Q: What does PBEsol, with the gap widened to HSE06's give for NaNbS2 [P63/mmc]?
A: The high-frequency dielectric constant with the band gap corrected to the HSE06 value is 9.7 and the static dielectric constant with the band gap corrected to the HSE06 value is 11.3.